First-principles data

Task: estimate the r²SCAN+rVV10 with HSE06 band edges result for AlB2-type ThNi2 (10-10) on orthorhombic Li2PdO2 (001) (remark: this method failed a lab check: a barrier's change between two metals on one substrate).
Answer: electron barrier 1.18 eV and hole barrier 2.07 eV

Task: estimate the r²SCAN+rVV10 with HSE06 band edges result for hexagonal carbon (0001) on cubic barium stannate (100) (remark: this method failed a lab check: a barrier's change between two metals on one substrate).
Answer: electron barrier 0.749 eV and hole barrier 1.84 eV

Q: What does r²SCAN with HSE06 band edges give for the indium phosphide (100)–tungsten disilicide interface (remark: this method failed a lab check: a barrier's change between two contacts on one III–V crystal; this method failed a lab check: a barrier's change between two nitrides or other such compounds on Si or Ge)?
A: The electron barrier is 0.379 eV and the hole barrier is 0.958 eV.

Q: What does r²SCAN+rVV10 with HSE06 band edges give for bcc sodium (111) on tetragonal lutetium orthovanadate (110) (remark: this method failed a lab check: a barrier's change between two metals on one substrate)?
A: The electron barrier is 0.401 eV and the hole barrier is 4.02 eV.